When the band of the bend of NH bonded to two Si (mixed with the antisymmetric Si-N stretch of NH bonded to two Si; the 2nd highest in wavenumber of 3 such; one mode per cell) at the reacting site before the step N-HfCl3* + NH3 → N-HfCl2(NH2)* + HCl (earlier: HfCl4 binds at N-H and loses Cl as HCl) on β-Si3N4(0001) with 6.0 NH2 and 6.0 NH per nm² (1.5 nm² cell) is calculated with rev-vdW-DF2 (remark: such values missed their lab check in r2SCAN+rVV10), the harmonic wavenumber is 1140 cm-1.
When the F_{i}–C_{Ge} complex in Ge (at the measured lattice, charge +1, Cs symmetry, local vibrational mode: the 2nd highest of 4) is calculated with RPBE, the harmonic wavenumber (64-site cell, one k-point) is 538 cm-1.
We ran rev-vdW-DF2 on the band of the antisymmetric O-H stretch of hydrogen-bonded OH2 bonded to La (one mode per cell) at the reacting site before the step La-O-H* + HfCl4 → La-O-HfCl3* + HCl (earlier: LaCp3 binds at O-H and loses Cp as CpH, then H2O replaces the grafted group's Cp with OH, releasing CpH (twice)) on α-cristobalite SiO2(101) with 4.9 single silanols per nm² (1.6 nm² cell) (remark: such values missed their lab check in r2SCAN+rVV10; other bonds also changed, which the equation doesn't show) and found that its harmonic wavenumber is 3545 cm-1.
We ran PBEsol at r2SCAN's lattice on the Ti_{Hf}–Si_{Hf} complex in m-HfO2 (charge -1, C1 symmetry, local vibrational mode: the highest of 3, mainly a stretch of O-Si) (remark: its lab check passed, but had no case like this) and found that its harmonic wavenumber is 865 cm-1.
When the band of the bend of OH bonded to two Al (mixed with the symmetric Mo-O stretch of O bonded to two Al and Mo; the 3rd highest in wavenumber of 3 such; 2 modes per cell) at the reacting site after the step O-H* + (O)2MoF4* → (O)3MoF3* + HF (earlier: MoF6 binds at O-H and loses F as HF, then the grafted group loses F as HF to another O-H) on hydroxylated α-Al2O3(0001) with a bridging OH density of 15.3 nm⁻² (computational cell 1.4 nm² in area) is calculated with rev-vdW-DF2 (remark: such values missed their lab check in r2SCAN+rVV10; the product may have lower forms), the harmonic wavenumber (intensity-weighted mean) is 813 cm-1.
When the band of the antisymmetric C-H stretch of CH3 bonded to O (mixed with the symmetric C-H stretch of CH3 bonded to C; 2 modes per cell) at the reacting site after the step Si-H* + Hf(MeCp)2Me(OMe) → Si-Hf(MeCp)2(OMe)* + CH4 on H-saturated Si(100)-2×1 (two H per dimer, one on each Si) (computational cell 1.2 nm² in area) is calculated with r2SCAN+rVV10 (remark: the product may have lower forms), the harmonic wavenumber (intensity-weighted mean) is 3034 cm-1, the anharmonic wavenumber (Morse estimate) is 2898 cm-1 and the harmonic wavenumber with D in place of H is 2250 cm-1.
We ran r2SCAN+rVV10 on the band of the antisymmetric Co-C stretch of CH bonded to two C and Co (2 modes per cell) at the reacting site after the step CoCp(CO)2 → Co(C5H5)(CO)* + CO* on bare Rh(111) surface (computational cell 1.0 nm² in area) (remark: such values missed their lab check in r2SCAN+rVV10; the product may have lower forms) and found that its harmonic wavenumber (intensity-weighted mean) is 364 cm-1 and its harmonic wavenumber with D in place of H is 346 cm-1.
When the band of the antisymmetric Ga-O stretch of OH bonded to Ga and W (mixed with the skeletal bend at W bonded to four F and three O; symmetric W-O stretch of OH bonded to Ga and W; one mode per cell) at the reacting site after the step O-WF5* + H2O → O-WF4(OH)* + HF (earlier: WF6 binds at O-H and loses F as HF) on OH-terminated amorphous InGaZnO4 (6.9 OH nm⁻²) (computational cell 1.2 nm² in area) is calculated with rev-vdW-DF2 (remark: such values missed their lab check in r2SCAN+rVV10; one small patch, and a learned potential made the glass; the product may have lower forms), the harmonic wavenumber is 473 cm-1.
We ran RPBE at r2SCAN's lattice on the H_{i}–V_{Sc} complex in C-type Sc2O3 (charge -2, C1 symmetry, local vibrational mode: the 3rd highest of 3, a bend or wag of H across its bond to O) and found that its harmonic wavenumber is 770 cm-1.
When the band of the bend of CH bonded to two C and two Mo (mixed with the bend of CH bonded to two C and Mo; skeletal bend at CH bonded to two C and two Mo; the highest in wavenumber of 3 such; one mode per cell) at the reacting site after the step aniline → NHPh* + H* (aniline dissociates at a bond to H) on bare Mo(110) surface (computational cell 1.1 nm² in area) is calculated with r2SCAN+rVV10 (remark: such values missed their lab check in r2SCAN+rVV10; the product may have lower forms), the harmonic wavenumber is 996 cm-1.
When a gain peak (mostly the O-H stretch of weakly hydrogen-bonded OH bonded to three La) in the infrared difference spectrum (after less before, reacting groups only, field normal to the surface, 20 cm-1 line width) of the step O-H* + SiMe3(NMe2) → O-SiMe3* + HNMe2 on hydroxylated hexagonal La2O3(0001), with 10.0 OH per nm² (1.2 nm² cell) is calculated with r2SCAN+rVV10 (remark: such values missed their lab check in r2SCAN+rVV10; one of several forms of this termination; the product may have lower forms), the harmonic wavenumber is 3784 cm-1.
When a N_{Ga} center in GaN (charge +3, Cs symmetry, local vibrational mode: the 3rd highest of 6) is calculated with PBEsol at r2SCAN's lattice, the harmonic wavenumber is 868 cm-1.